Computed values

Calculations on the (11-20) surface plane of CdZn₃Se₂Te₂ [P3m1] (8.4 Å film) with HISS yield an EA of 3.39 eV.

Calculations on LiIn₂BiSe₂ [I-4m2] with DFT (LDA) (remark: doubtful) yield a near-Fermi-level density of states (DOS, window half-width ≈ 0.4 eV) of 0.130 states/eV per atom.

Calculations on a nanosheet of PbSnSe₂ [R3m] (3 layers) with r2SCAN+rVV10 yield a cleavage energy Ecl of 1.12 J m-2.

Calculations on the (11-20) surface plane of Co₃Ni₂Ag [P-6m2] (3.8 Å film) with PBEsol+DMFT yield a calculated Eg of 0.00 eV.

Calculations on As_Ge in ScGe [Cmcm] (7.14% As) with BEEF-vdW yield a near-Fermi-level density of states (DOS, window half-width ≈ 0.4 eV) of 0.512 states/eV per atom.

Calculations on Ga₂Al₃O₈ [C2/m] with DFT (r2SCAN) yield a formation energy of -2.61 eV atom⁻¹.

Calculations on CrF5 [C2/c] with r2SCAN+rVV10 yield an a of 9.215 Å, a b-axis lattice constant of 4.769 Å and a unit-cell parameter c of 6.982 Å.

With hybrid DFT (HSE06), we obtain for InAl₄As₄Sb [R3m] an a of 4.145 Å, a unit-cell parameter c of 50.86 Å, a mass per unit volume of 4.240 g/cm³, a mean nearest-neighbour distance of 2.496 Å and a minimum distance between any two atoms of 2.448 Å.

With DFT-PBEsol, we obtain for Li substituting for Mg (site 2 of 3) in Mg5Zn3O8 [P2/m] (1 in 10) (remark: doubtful: the moment doesn't fit the electron count, so bands are partly filled on this k-mesh) a M_tot per cell of 0.507 μB and a maximum spin magnetic moment on a single atom of 0.059 μB.

Calculations on CdPb₃SSeTe₂ [Fmmm] with PET-OMAD-S (machine-learned potential) yield a volume per atom of 30.1 Å^3/atom.

With WC, we obtain for the (111) surface of Ag3ZnIn8 [Pm-3m] (11.3 Å film) (remark: doubtful) a near-Fermi-level density of states (DOS, window half-width ≈ 0.2 eV) of 0.431 states/eV per atom.

With N12, we obtain for HfZrPd₂Ge₂ [Cm] a calculated Eg of 0.00 eV.

With HSE06+D3(BJ), we obtain for Sc substituting for W in WMo3Se8 [P-6m2] (1 in 4) a calculated occupied-unoccupied gap of 0.000 eV, a M_tot per cell of 0.999 μB and a maximum spin magnetic moment on a single atom of 0.232 μB.

With hybrid DFT (HSE06), we obtain for the (010) surface of Bi2SSe2 [Pnma] (6.1 Å film) a calculated Eg of 2.05 eV.

Calculations on the (101) surface of Nb4GaGe [P4/mcc] (10.0 Å film) with hybrid DFT (HSE06) yield a near-Fermi-level density of states (DOS, window half-width ≈ 0.2 eV) of 0.536 states/eV per atom.

Calculations on Sn_In (site 1 of 6) in In₆AlP₆As [R3m] (1 in 18) with r2SCAN+D3(BJ) (remark: doubtful) yield a substitution energy of 1.44 eV.